First-principles data

At the LDA level, the (010) facet of bismuth vanadate (BiVO$_{4}$) (space group Pbcn, #60) (slab thickness = 11.9 Å) shows an electron affinity χ of 5.2 eV.